DFT results

* WMo2Te4S2 [P3m1]: r2SCAN+rVV10 wavelength of the reflectance dip 530 nm, dip reflectance 37 %